Relaxed structures from a DFT study of Pd on Mg's site in MgO (Fm-3m)

They can include metastable forms and reference structures, such as a clean host or a free molecule. Learned potentials proposed many of the starting structures, and made any amorphous part.

A periodic cell (Mg79O80Pd, charge -2), relaxed in HSE06:
160
Lattice="4.2038 8.4076 -8.4076 8.4076 8.4076 4.2038 8.4076 -8.4076 4.2038" pbc="T T T"
Mg 4.197 6.316 -6.292
O 6.305 6.302 -6.306
Mg 6.305 8.409 -6.306
O 8.374 8.408 -6.287
Mg 12.603 -0.001 -4.191
O 8.411 2.134 -4.247
Mg 10.498 2.095 -4.199
O 12.609 2.099 -4.195
Mg 4.203 4.207 -4.198
O 6.308 4.201 -4.205
Mg 8.413 4.201 -4.207
O 10.51 4.206 -4.205
Mg 12.605 4.207 -4.205
O 4.232 6.286 -4.2
Mg 6.313 6.293 -4.205
O 8.409 6.305 -4.211
Mg 10.519 6.315 -4.211
O 12.607 6.286 -4.176
O 6.323 8.407 -4.197
Mg 8.415 8.406 -4.217
O 10.482 8.407 -4.171
O 8.409 10.507 -4.213
Mg 10.52 10.503 -4.209
O 12.608 10.542 -4.161
O 10.509 12.614 -4.202
Mg 12.605 12.609 -4.201
O 12.609 14.713 -4.197
Mg 12.606 8.414 -4.128
O 8.41 0.044 -2.371
Mg 6.359 0.006 -2.052
O 12.644 0 -2.121
O 2.095 2.094 -2.103
Mg 4.209 2.095 -2.091
O 6.304 2.109 -2.105
Mg 8.409 2.062 -2.059
O 10.512 2.109 -2.104
Mg 12.605 2.095 -2.087
O 14.713 2.108 -2.102
O 4.202 4.206 -2.102
Mg 6.313 4.199 -2.095
O 8.409 4.232 -2.123
Mg 10.502 4.199 -2.095
O 12.612 4.201 -2.099
Mg 14.713 4.205 -2.102
O 6.311 6.308 -2.102
Mg 8.41 6.306 -2.113
O 10.509 6.308 -2.097
Mg 12.612 6.293 -2.094
O 14.713 6.302 -2.102
Mg 6.31 8.406 -2.095
O 8.402 8.403 -2.099
Mg 10.502 8.406 -2.098
O 12.604 8.407 -2.085
Mg 14.713 8.409 -2.102
Mg 8.41 10.499 -2.119
O 10.509 10.502 -2.096
Mg 12.612 10.525 -2.091
O 14.713 10.515 -2.102
Mg 10.498 12.615 -2.09
O 12.611 12.62 -2.095
Mg 14.713 12.613 -2.102
Mg 10.459 0.006 -2.049
Mg 16.82 8.414 -0.077
O 8.408 -2.435 0
Mg 6.348 -2.057 -0.001
Mg 10.467 -2.056 0.001
Pd 8.405 -0.246 -0.001
O 2.084 -0.001 -0.007
Mg 4.127 0.007 -0.005
O 6.035 0.044 -0.002
O 10.778 0.043 0.002
Mg 12.688 0.007 0.005
Mg 2.09 2.117 0.001
O 4.16 2.135 -0.003
Mg 6.349 2.062 -0.001
Mg 10.466 2.062 0.001
O 12.655 2.134 0.003
Mg 14.724 2.117 -0.001
O 8.408 2.311 0
Mg 4.201 4.201 -0.006
O 6.284 4.232 -0.001
O 10.53 4.232 0.001
Mg 12.614 4.201 0.006
O 14.72 4.213 0
Mg 16.821 4.207 0.001
Mg 8.407 4.254 0
Mg 6.294 6.306 -0.003
O 8.407 6.319 0
Mg 10.52 6.306 0.003
O 12.618 6.305 0.001
Mg 14.727 6.316 0.007
O 16.819 6.286 -0.028
Mg 18.907 6.315 0.007
Mg 8.407 8.401 0
O 10.506 8.403 -0.006
Mg 12.624 8.406 0.008
O 14.694 8.408 -0.033
O 18.944 8.407 -0.033
Mg 10.526 10.498 0.003
O 12.62 10.507 0.002
Mg 14.728 10.502 0.006
O 10.539 12.567 0.001
Mg 6.356 0.006 2.048
O 4.204 -4.195 2.095
Mg 6.316 -4.201 2.09
O 8.406 -4.248 2.131
Mg 10.497 -4.2 2.091
Mg 4.21 -2.092 2.088
O 6.306 -2.1 2.1
Mg 8.406 -2.057 2.059
O 10.507 -2.1 2.101
Mg 12.604 -2.093 2.092
Mg 10.456 0.006 2.051
O 12.644 0 2.129
Mg 4.21 2.095 2.087
O 6.303 2.109 2.103
Mg 8.406 2.062 2.058
O 10.511 2.109 2.104
Mg 12.606 2.095 2.091
O 14.719 2.094 2.102
O 4.203 4.201 2.099
Mg 6.312 4.199 2.095
O 8.406 4.232 2.123
Mg 10.502 4.199 2.095
O 12.613 4.206 2.102
Mg 14.725 4.207 2.113
O 16.817 4.16 2.072
O 6.305 6.308 2.096
Mg 8.405 6.306 2.113
O 10.504 6.308 2.102
Mg 12.618 6.315 2.111
O 14.715 6.307 2.102
O 18.916 6.307 2.104
Mg 16.816 6.351 2.144
O 8.413 8.403 2.098
Mg 10.505 8.406 2.094
O 12.578 8.407 2.074
O 8.405 0.044 2.371
O 10.502 -4.195 4.203
Mg 10.495 -2.092 4.197
O 12.605 -2.102 4.202
O 10.528 0 4.237
Mg 12.598 -0.001 4.196
O 14.717 -0.004 4.209
Mg 10.494 2.095 4.197
O 12.602 2.099 4.202
Mg 14.696 2.091 4.2
O 16.815 2.067 4.204
Mg 16.815 4.093 4.204
O 10.506 4.201 4.204
Mg 12.612 4.207 4.198
O 14.684 4.16 4.202
Mg 10.501 6.293 4.205
O 12.583 6.286 4.2
Mg 12.61 -2.114 6.298
O 12.618 -0.001 6.288
Mg 14.721 -0.002 6.301
Mg 12.61 2.117 6.294
O 14.714 2.094 6.299
Mg 16.812 2.091 6.322

A periodic cell (Mg79O80Pd, charge -1, net moment 1 μB), relaxed in HSE06:
160
Lattice="4.2038 8.4076 -8.4076 8.4076 8.4076 4.2038 8.4076 -8.4076 4.2038" pbc="T T T"
Mg 4.222 8.408 -8.39
O 6.306 6.027 -6.306
Mg 4.24 6.299 -6.306
Mg 8.371 6.299 -6.305
Pd 6.306 8.408 -6.306
Mg 8.371 10.517 -6.305
O 8.409 2.092 -4.2
Mg 10.517 2.1 -4.195
O 12.617 2.107 -4.199
O 2.101 4.205 -4.204
Mg 4.209 4.195 -4.209
O 6.305 4.16 -4.178
Mg 8.403 4.195 -4.209
O 10.51 4.204 -4.204
Mg 12.616 4.212 -4.199
O 4.208 6.301 -4.209
Mg 6.306 6.298 -4.241
O 8.402 6.301 -4.208
Mg 10.502 6.308 -4.212
Mg 8.389 8.408 -4.221
O 10.518 8.408 -4.193
Mg 12.609 8.408 -4.204
O 8.402 10.515 -4.208
Mg 10.502 10.507 -4.212
O 10.509 12.611 -4.204
Mg 12.616 12.603 -4.199
O 12.617 14.708 -4.199
O 6.305 8.408 -4.062
Mg 6.303 0 -2.09
O 8.405 0 -2.102
Mg 10.482 0 -2.103
O 12.468 0 -2.102
O 2.102 2.116 -2.113
Mg 4.195 2.099 -2.094
O 6.304 2.096 -2.091
Mg 8.406 2.107 -2.099
O 10.498 2.117 -2.102
Mg 12.648 2.109 -2.102
O 14.713 2.38 -2.102
O 4.204 4.204 -2.102
Mg 6.303 4.2 -2.101
O 8.407 4.205 -2.101
Mg 10.508 4.207 -2.104
O 12.586 4.247 -2.102
Mg 14.713 4.299 -2.102
O 6.305 6.291 -2.091
Mg 8.398 6.307 -2.107
O 10.498 6.312 -2.104
Mg 12.596 6.319 -2.104
O 14.713 6.336 -2.102
O 8.414 8.408 -2.09
Mg 10.498 8.408 -2.105
O 12.608 8.408 -2.099
Mg 14.713 8.408 -2.102
Mg 8.398 10.508 -2.107
O 10.498 10.503 -2.104
Mg 12.596 10.497 -2.103
O 14.713 10.48 -2.102
Mg 14.713 12.516 -2.102
Mg 10.508 12.608 -2.104
O 12.585 12.568 -2.102
O 2.102 0 -0.142
Mg 6.3 -2.1 0.01
O 8.408 -2.104 0
Mg 10.515 -2.1 -0.01
Mg 4.187 0 0.019
O 6.318 0 -0.006
Mg 8.408 0 0
O 10.497 0 0.006
Mg 12.628 0 -0.019
Mg 2.102 2.109 0.037
O 4.199 2.107 0.005
Mg 6.3 2.1 0.01
O 8.408 2.104 0
Mg 10.515 2.1 -0.01
O 12.616 2.107 -0.005
Mg 14.713 2.109 -0.037
Mg 4.199 4.212 0.005
O 6.306 4.203 0.001
Mg 8.408 4.204 0
O 10.509 4.203 -0.001
Mg 12.616 4.212 -0.005
O 14.713 4.247 0.026
Mg 16.81 4.212 -0.005
Mg 6.309 6.301 0.001
O 8.408 6.304 0
Mg 10.506 6.301 -0.001
O 12.608 6.315 0.001
Mg 14.712 6.319 0.016
O 16.816 6.315 0.003
Mg 18.924 6.308 0.009
Mg 8.407 8.408 0
O 10.509 8.408 -0.003
Mg 12.611 8.408 0.003
O 14.716 8.408 0.004
Mg 16.818 8.408 0
O 18.908 8.407 -0.011
Mg 10.506 10.514 -0.001
O 12.608 10.5 0.001
Mg 14.712 10.497 0.016
Mg 6.307 -4.207 2.104
O 8.408 -4.205 2.101
Mg 10.512 -4.2 2.101
O 6.317 -2.117 2.102
Mg 8.409 -2.107 2.099
O 10.511 -2.096 2.091
Mg 12.62 -2.1 2.094
O 4.348 0 2.102
Mg 6.333 0 2.103
O 8.411 0 2.102
Mg 10.512 0 2.09
O 12.601 0 2.11
Mg 14.712 0 2.129
O 6.317 2.117 2.102
Mg 8.409 2.107 2.099
O 10.511 2.096 2.091
Mg 12.62 2.1 2.094
O 14.713 2.116 2.113
Mg 6.307 4.207 2.104
O 8.408 4.205 2.101
Mg 10.512 4.2 2.101
O 12.611 4.204 2.102
Mg 14.711 4.207 2.103
O 16.815 4.203 2.103
O 6.317 6.312 2.104
Mg 8.418 6.307 2.107
O 10.51 6.291 2.091
Mg 12.603 6.308 2.109
O 14.711 6.312 2.113
Mg 16.814 6.301 2.105
O 18.906 6.291 2.101
O 8.402 8.408 2.09
Mg 10.51 8.408 2.075
O 12.622 8.408 2.093
O 10.51 -4.16 4.178
O 8.406 -2.092 4.2
Mg 10.511 -2.089 4.188
O 12.615 -2.092 4.202
O 10.507 0 4.2
Mg 12.612 0 4.201
O 14.714 0 4.207
O 8.406 2.092 4.2
Mg 10.511 2.089 4.188
O 12.615 2.092 4.202
Mg 14.717 2.107 4.205
O 16.815 2.104 4.204
O 10.51 4.16 4.178
Mg 12.607 4.195 4.209
O 14.714 4.204 4.204
Mg 16.815 4.204 4.204
Mg 10.51 6.298 4.241
O 12.607 6.301 4.209
O 12.637 -4.16 6.306
Mg 12.627 -2.089 6.307
O 12.615 0 6.303
Mg 14.725 0 6.309
Mg 12.627 2.089 6.307
O 14.725 2.096 6.307
Mg 16.825 2.1 6.311
O 12.637 4.16 6.306

A periodic cell (Mg79O80Pd, net moment 2 μB), relaxed in HSE06:
160
Lattice="4.2038 8.4076 -8.4076 8.4076 8.4076 4.2038 8.4076 -8.4076 4.2038" pbc="T T T"
Mg 4.203 6.298 -6.298
O 6.302 6.309 -6.309
Mg 6.313 8.408 -6.298
O 8.416 8.408 -6.299
O 8.399 2.108 -4.205
Mg 10.502 2.11 -4.204
O 2.102 4.204 -4.204
Mg 4.203 4.202 -4.201
O 6.304 4.206 -4.204
Mg 8.405 4.206 -4.205
O 10.503 4.213 -4.204
O 4.203 6.299 -4.195
Mg 6.304 6.306 -4.202
O 8.405 6.306 -4.205
Mg 10.506 6.309 -4.204
O 6.31 8.408 -4.195
Mg 8.408 8.408 -4.202
O 10.51 8.408 -4.202
O 8.405 10.509 -4.205
Mg 10.506 10.507 -4.204
O 10.503 12.602 -4.204
Mg 6.306 0 -2.102
O 8.399 0 -2.097
Mg 10.502 0 -2.095
O 2.098 2.099 -2.098
Mg 4.206 2.102 -2.1
O 6.306 2.103 -2.102
Mg 8.406 2.101 -2.104
O 10.513 2.099 -2.106
Mg 12.611 2.11 -2.094
O 14.709 2.099 -2.105
O 4.203 4.202 -2.1
Mg 6.306 4.204 -2.102
O 8.408 4.202 -2.104
Mg 10.51 4.206 -2.103
O 12.611 4.213 -2.096
Mg 14.712 4.206 -2.102
O 6.306 6.304 -2.102
Mg 8.408 6.302 -2.105
O 10.509 6.307 -2.103
Mg 12.611 6.309 -2.098
O 14.712 6.307 -2.102
Mg 16.813 6.306 -2.101
Mg 6.306 8.408 -2.102
O 8.409 8.408 -2.106
Mg 10.513 8.408 -2.104
O 12.613 8.408 -2.103
Mg 14.711 8.408 -2.106
Mg 8.408 10.514 -2.105
O 10.509 10.508 -2.103
Mg 12.611 10.507 -2.098
O 14.712 10.508 -2.102
Mg 16.813 10.509 -2.101
Mg 10.51 12.609 -2.103
O 12.611 12.602 -2.096
Mg 14.712 12.609 -2.102
O 12.611 0 -2.005
Mg 6.309 -2.106 0
O 8.409 -2.101 -0.003
Mg 10.51 -2.101 0.002
Pd 0 0 0
O 2.199 0 0
Mg 4.235 0 0.002
O 6.31 0 0.002
Mg 8.406 0 0
O 10.503 0 0.008
Mg 12.61 0 0.031
Mg 2.11 2.11 0
O 4.213 2.108 0.001
Mg 6.309 2.106 0
O 8.409 2.101 -0.003
Mg 10.51 2.102 0.002
O 12.61 2.108 0.009
Mg 14.711 2.101 0.002
Mg 4.207 4.206 0.001
O 6.307 4.206 0.001
Mg 8.409 4.202 -0.003
O 10.509 4.204 0
Mg 12.61 4.206 0.003
O 14.712 4.202 -0.001
Mg 16.812 4.202 -0.001
Mg 6.308 6.306 -0.002
O 8.409 6.299 -0.009
Mg 10.509 6.306 -0.002
O 12.61 6.306 0.003
Mg 14.71 6.302 0
O 16.806 6.299 -0.001
Mg 18.909 6.298 0
Mg 8.409 8.408 -0.031
O 10.516 8.408 -0.008
Mg 12.613 8.408 0
O 14.709 8.408 -0.002
Mg 16.784 8.408 -0.002
O 18.82 8.408 -0.001
Mg 10.509 10.509 -0.002
O 12.61 10.509 0.003
Mg 14.71 10.514 0
O 8.408 8.408 2.005
O 4.204 -4.204 2.102
Mg 6.307 -4.201 2.102
O 8.408 -4.195 2.096
Mg 10.509 -4.201 2.103
Mg 4.206 -2.101 2.101
O 6.307 -2.101 2.102
Mg 8.408 -2.099 2.098
O 10.51 -2.101 2.103
Mg 12.611 -2.106 2.105
Mg 6.308 0 2.106
O 8.406 0 2.103
Mg 10.506 0 2.104
O 12.61 0 2.106
Mg 4.206 2.102 2.101
O 6.307 2.101 2.102
Mg 8.408 2.099 2.098
O 10.51 2.101 2.103
Mg 12.611 2.106 2.105
O 14.713 2.103 2.102
O 4.204 4.204 2.102
Mg 6.307 4.201 2.103
O 8.408 4.195 2.096
Mg 10.509 4.201 2.103
O 12.611 4.206 2.104
Mg 14.713 4.204 2.102
O 16.816 4.206 2.1
O 6.31 6.309 2.105
Mg 8.408 6.298 2.094
O 10.506 6.309 2.106
Mg 12.613 6.306 2.104
O 14.713 6.305 2.102
Mg 16.813 6.306 2.1
O 18.921 6.309 2.098
Mg 10.517 8.408 2.095
O 12.62 8.408 2.097
O 8.408 -6.208 4.204
Mg 8.408 -4.171 4.204
O 10.516 -4.195 4.204
O 8.408 -2.096 4.204
Mg 10.513 -2.099 4.204
O 12.614 -2.101 4.205
Mg 8.408 0 4.204
O 10.509 0 4.202
Mg 12.611 0 4.202
O 14.709 0 4.195
O 8.408 2.096 4.204
Mg 10.513 2.099 4.204
O 12.614 2.101 4.205
Mg 14.715 2.101 4.202
O 16.816 2.108 4.195
Mg 8.408 4.172 4.204
O 10.516 4.195 4.204
Mg 12.614 4.202 4.205
O 14.715 4.202 4.204
Mg 16.816 4.206 4.201
O 8.408 6.208 4.204
Mg 10.517 6.298 4.204
O 12.62 6.299 4.205
O 12.603 0 6.299
Mg 14.706 0 6.298
O 14.717 2.099 6.309
Mg 16.816 2.11 6.298

A periodic cell (Mg79O80Pd, charge +1, net moment 1 μB), relaxed in HSE06:
160
Lattice="4.2038 8.4076 -8.4076 8.4076 8.4076 4.2038 8.4076 -8.4076 4.2038" pbc="T T T"
Mg 4.203 6.286 -6.285
O 6.301 6.316 -6.315
Mg 6.349 8.408 -6.304
O 8.39 2.109 -4.205
Mg 10.465 2.105 -4.204
O 2.102 4.204 -4.204
Mg 4.202 4.204 -4.201
O 6.299 4.212 -4.207
Mg 8.4 4.208 -4.205
O 10.519 4.193 -4.204
O 4.202 6.319 -4.212
Mg 6.308 6.307 -4.204
O 8.408 6.305 -4.206
Mg 10.509 6.309 -4.204
O 6.295 8.408 -4.215
Mg 8.415 8.408 -4.204
O 10.513 8.408 -4.202
O 8.408 10.51 -4.206
Mg 10.509 10.506 -4.204
O 10.519 12.622 -4.204
O 12.61 0 -2.155
Mg 6.306 0 -2.102
O 8.393 0 -2.098
Mg 10.465 0 -2.1
O 2.098 2.093 -2.093
Mg 4.215 2.106 -2.103
O 6.306 2.107 -2.102
Mg 8.397 2.106 -2.101
O 10.513 2.093 -2.111
Mg 12.61 2.122 -2.081
O 14.708 2.092 -2.112
O 4.203 4.207 -2.102
Mg 6.306 4.208 -2.102
O 8.409 4.207 -2.102
Mg 10.505 4.205 -2.103
O 12.609 4.194 -2.114
Mg 14.715 4.203 -2.103
O 6.306 6.31 -2.102
Mg 8.408 6.304 -2.107
O 10.509 6.305 -2.102
Mg 12.61 6.309 -2.1
O 14.706 6.301 -2.104
Mg 16.803 6.303 -2.103
Mg 6.306 8.408 -2.102
O 8.407 8.408 -2.108
Mg 10.514 8.408 -2.106
O 12.607 8.408 -2.1
Mg 14.703 8.408 -2.107
O 16.798 8.408 -2.107
Mg 8.408 10.511 -2.107
O 10.509 10.51 -2.102
Mg 12.61 10.507 -2.1
O 14.706 10.514 -2.104
Mg 16.803 10.512 -2.103
Mg 10.505 12.61 -2.103
O 12.609 12.621 -2.114
Mg 14.715 12.612 -2.103
Mg 6.314 -2.109 0.001
O 8.411 -2.105 0
Mg 10.505 -2.102 0.001
Pd 0 0 0
O 2.212 0 0
Mg 4.26 0 0.002
O 6.317 0 0.003
Mg 8.404 0 0.003
O 10.519 0 -0.01
Mg 12.61 0 0.04
Mg 2.146 2.105 0
O 4.221 2.109 0.001
Mg 6.314 2.109 0.001
O 8.411 2.105 0
Mg 10.505 2.102 0.001
O 12.61 2.089 -0.008
Mg 14.716 2.1 0
Mg 4.211 4.208 0.001
O 6.313 4.212 0.003
Mg 8.409 4.204 -0.003
O 10.509 4.204 0
Mg 12.61 4.204 0.003
O 14.706 4.195 -0.003
Mg 16.808 4.2 -0.001
Mg 6.303 6.307 0
O 8.409 6.319 0.008
Mg 10.514 6.305 -0.001
O 12.607 6.302 0
Mg 14.705 6.298 -0.001
O 16.798 6.299 -0.001
Mg 18.873 6.303 0
Mg 8.409 8.408 -0.04
O 10.5 8.408 0.01
Mg 12.615 8.408 -0.003
O 14.702 8.408 -0.003
Mg 16.759 8.408 -0.002
O 18.807 8.408 0
Mg 10.514 10.51 -0.001
O 12.607 10.513 0
Mg 14.705 10.517 -0.001
O 4.204 -4.204 2.102
Mg 6.304 -4.205 2.103
O 8.41 -4.214 2.114
Mg 10.514 -4.203 2.103
Mg 4.216 -2.104 2.104
O 6.313 -2.106 2.104
Mg 8.409 -2.099 2.1
O 10.51 -2.103 2.102
Mg 12.611 -2.104 2.107
O 4.221 0 2.107
Mg 6.316 0 2.107
O 8.412 0 2.1
Mg 10.505 0 2.106
O 12.612 0 2.108
Mg 4.216 2.104 2.104
O 6.313 2.106 2.104
Mg 8.409 2.099 2.1
O 10.51 2.103 2.102
Mg 12.611 2.104 2.107
O 14.713 2.097 2.102
O 4.204 4.204 2.102
Mg 6.304 4.205 2.103
O 8.41 4.214 2.114
Mg 10.514 4.203 2.103
O 12.61 4.201 2.102
Mg 14.713 4.199 2.102
O 16.816 4.201 2.102
O 6.31 6.316 2.112
Mg 8.409 6.286 2.081
O 10.506 6.314 2.111
Mg 12.622 6.302 2.101
O 14.713 6.3 2.102
Mg 16.804 6.302 2.103
O 18.921 6.314 2.093
Mg 10.553 8.408 2.1
O 12.626 8.408 2.098
O 8.408 8.408 2.155
O 8.408 -6.359 4.204
Mg 8.408 -4.164 4.204
O 10.5 -4.215 4.204
O 8.408 -2.099 4.204
Mg 10.51 -2.099 4.204
O 12.611 -2.102 4.206
Mg 8.408 0 4.204
O 10.506 0 4.202
Mg 12.604 0 4.204
O 14.723 0 4.215
O 8.408 2.099 4.204
Mg 10.51 2.099 4.204
O 12.611 2.102 4.206
Mg 14.711 2.1 4.204
O 16.817 2.089 4.212
Mg 8.408 4.164 4.204
O 10.5 4.215 4.204
Mg 12.619 4.2 4.205
O 14.72 4.195 4.207
Mg 16.817 4.204 4.201
Mg 10.553 6.303 4.204
O 12.629 6.299 4.205
O 8.408 6.359 4.204
Mg 14.67 0 6.304
O 14.718 2.092 6.315
Mg 16.816 2.122 6.285

A periodic cell (Mg79O80Pd, charge +2), relaxed in HSE06:
160
Lattice="4.2038 8.4076 -8.4076 8.4076 8.4076 4.2038 8.4076 -8.4076 4.2038" pbc="T T T"
Mg 4.204 6.269 -6.271
O 6.293 6.317 -6.319
Mg 6.34 8.408 -6.272
O 8.415 2.086 -4.204
Mg 10.474 2.138 -4.204
O 2.102 4.204 -4.204
Mg 4.202 4.198 -4.197
O 6.302 4.205 -4.207
Mg 8.401 4.21 -4.205
O 10.526 4.196 -4.205
O 4.204 6.321 -4.211
Mg 6.308 6.301 -4.199
O 8.404 6.307 -4.211
Mg 10.506 6.315 -4.206
O 6.287 8.408 -4.215
Mg 8.412 8.408 -4.204
O 10.505 8.408 -4.21
O 8.404 10.509 -4.211
Mg 10.506 10.5 -4.206
O 10.526 12.619 -4.205
O 12.611 0 -2.196
Mg 6.306 0 -2.102
O 8.419 0 -2.121
Mg 10.476 0 -2.068
O 2.089 2.09 -2.089
Mg 4.209 2.106 -2.104
O 6.306 2.1 -2.102
Mg 8.403 2.106 -2.1
O 10.523 2.09 -2.115
Mg 12.611 2.138 -2.067
O 14.7 2.09 -2.115
O 4.201 4.203 -2.098
Mg 6.306 4.204 -2.102
O 8.41 4.203 -2.106
Mg 10.506 4.211 -2.1
O 12.61 4.196 -2.118
Mg 14.715 4.211 -2.098
O 6.306 6.308 -2.102
Mg 8.407 6.301 -2.112
O 10.507 6.306 -2.104
Mg 12.609 6.315 -2.098
O 14.711 6.306 -2.099
Mg 16.809 6.302 -2.104
Mg 6.306 8.408 -2.102
O 8.404 8.408 -2.117
Mg 10.513 8.408 -2.113
O 12.605 8.408 -2.098
Mg 14.702 8.408 -2.105
O 16.824 8.408 -2.082
Mg 8.407 10.514 -2.112
O 10.507 10.509 -2.104
Mg 12.609 10.5 -2.098
O 14.711 10.509 -2.099
Mg 16.809 10.513 -2.104
Mg 10.506 12.604 -2.1
O 12.61 12.619 -2.118
Mg 14.715 12.604 -2.098
Mg 8.408 8.408 -0.073
Mg 6.316 -2.107 0
O 8.415 -2.101 -0.003
Mg 10.507 -2.105 0.007
Pd 0 0 0
O 2.007 0 0
Mg 4.277 0 0.001
O 6.321 0 -0.003
Mg 8.408 0 0.005
O 10.53 0 -0.009
Mg 2.137 2.138 0
O 4.196 2.086 0
Mg 6.316 2.107 0
O 8.415 2.101 -0.003
Mg 10.507 2.105 0.007
O 12.611 2.086 -0.007
Mg 14.715 2.106 0.005
Mg 4.211 4.21 0.002
O 6.31 4.205 0.003
Mg 8.409 4.198 -0.007
O 10.51 4.204 0
Mg 12.61 4.21 0.007
O 14.709 4.203 -0.003
Mg 16.808 4.198 -0.002
Mg 6.304 6.301 -0.005
O 8.408 6.321 0.007
Mg 10.512 6.302 -0.007
O 12.604 6.307 0.003
Mg 14.703 6.301 0
O 16.823 6.321 0
Mg 18.882 6.269 0
O 10.489 8.408 0.009
Mg 12.611 8.408 -0.005
O 14.698 8.408 0.003
Mg 16.742 8.408 -0.001
O 19.012 8.408 0
Mg 10.512 10.513 -0.007
O 12.604 10.509 0.003
Mg 14.703 10.514 0
Mg 12.611 0 0.073
O 4.204 -4.204 2.102
Mg 6.304 -4.197 2.098
O 8.409 -4.211 2.118
Mg 10.513 -4.197 2.1
Mg 4.21 -2.105 2.104
O 6.308 -2.101 2.099
Mg 8.41 -2.092 2.098
O 10.512 -2.101 2.104
Mg 12.612 -2.107 2.112
O 4.195 0 2.082
Mg 6.317 0 2.105
O 8.414 0 2.098
Mg 10.506 0 2.113
O 12.615 0 2.117
Mg 4.21 2.105 2.104
O 6.308 2.101 2.099
Mg 8.41 2.092 2.098
O 10.512 2.101 2.104
Mg 12.612 2.107 2.112
O 14.713 2.1 2.102
O 4.204 4.204 2.102
Mg 6.304 4.197 2.098
O 8.409 4.211 2.118
Mg 10.513 4.197 2.1
O 12.609 4.205 2.106
Mg 14.713 4.204 2.102
O 16.818 4.205 2.098
O 6.319 6.317 2.115
Mg 8.408 6.269 2.067
O 10.496 6.317 2.115
Mg 12.616 6.301 2.1
O 14.713 6.308 2.102
Mg 16.81 6.301 2.104
O 18.93 6.317 2.089
Mg 10.543 8.408 2.068
O 12.6 8.408 2.121
O 8.408 8.408 2.196
O 8.408 -6.4 4.204
O 10.493 -4.211 4.205
Mg 8.408 -4.129 4.204
O 8.408 -2.089 4.204
Mg 10.513 -2.092 4.206
O 12.615 -2.101 4.211
Mg 8.408 0 4.204
O 10.514 0 4.21
Mg 12.607 0 4.204
O 14.732 0 4.215
O 8.408 2.089 4.204
Mg 10.513 2.092 4.206
O 12.615 2.101 4.211
Mg 14.711 2.106 4.199
O 16.815 2.086 4.211
Mg 8.408 4.129 4.204
O 10.493 4.211 4.205
Mg 12.618 4.198 4.205
O 14.717 4.203 4.207
Mg 16.817 4.21 4.197
Mg 10.545 6.269 4.204
O 12.604 6.321 4.204
O 8.408 6.4 4.204
Mg 14.679 0 6.272
O 14.726 2.09 6.319
Mg 16.815 2.138 6.271
